Calculated properties

Compound & Symmetry & Method & Result \\
\hline
SrZnSi$_2$O$_6$ & C2/c & DFT (r2SCAN) & largest principal effective mass of holes 10.28 m_0; VB1–VB2 splitting at the VBM 0.28 eV; smallest splitting between the lowest and next conduction bands near the conduction band minimum 2.46 eV; minimum energy spacing between the highest and second-highest valence bands near the band edge 0.01 eV; splitting between the spin-up and spin-down conduction band minima 0.00 eV; abs(E$_v$↑ − E$_v$↓) 0.00 eV \\
Na$_2$TiO$_3$ & C2/c & DFT (r2SCAN) & ion-clamped dielectric constant 3.06; lowest zone-center optical phonon frequency 150 cm⁻¹; highest Γ-point phonon frequency including LO–TO splitting 859 cm⁻¹; ω$_{min}$ of the polar optical modes 152 cm⁻¹; static birefringence 1.89 \\
Cd$_3$CrSe$_4$ & P-42m & DFT (r2SCAN) & volume 28 Å^3/atom \\
CsCl-type LuHg & - & anisotropic Eliashberg theory in PBEsol & T$_c$ (aniso. Eliashberg) 0.2 K \\
Zr$_7$O$_9$F$_{10}$ & Pbam & derived from perturbation theory for the dielectric response (r2SCAN) & refractive index for light polarised along the slowest principal axis 1.94; largest principal Born effective charge of Zr 7.96 e \\
CsRb2Au3As2 & R-3m & r2SCAN, of the electrons alone, at long wavelengths & optical birefringence 0.417; refractive index (RI) 2.697 \\
Ag3AsBr6 & C2/m & r2SCAN, of the electrons alone, at long wavelengths & refractive index (RI) 2.571; optical birefringence 0.232 \\
Pb2CaRaF8 & No. 123 & DFT (r2SCAN) & ΔE$_f$ -3.3 eV atom⁻¹ \\